DFT results

NbCoPd4 (Amm2)
functional: r²SCAN
G: 83 GPa
Young's modulus E: 218 GPa

YZnGaO4 (Pnma)
functional: r²SCAN
theoretical Eg (direct): 3.11 eV

α-CsHF2 (I4/mcm)
functional: AFQMC on cohesion (with the RPA's size correction)
AFQMC cohesive energy: 3.62 eV atom⁻¹
fraction of the cohesive energy due to electron correlation: 32 %

Pt2InGe (Pmn21)
functional: r²SCAN
G: 46 GPa
Young's modulus E: 124 GPa

CrSeI (P-3m1)
functional: r²SCAN+rVV10
ρ: 5.51 g/cm^3
cohesive energy (E_coh): 3.33 eV atom⁻¹

Na3CoO(CO3)2 (P-1)
functional: r²SCAN+U
G: 24 GPa
Young's modulus E: 59 GPa

CsRb2NaGe2Si2 (Pnma)
functional: r²SCAN
ρ: 3.12 g/cm^3
cohesive energy (E_coh): 2.75 eV atom⁻¹

TaBF8 (P21)
functional: r²SCAN+rVV10
E_form: -3.30 eV atom⁻¹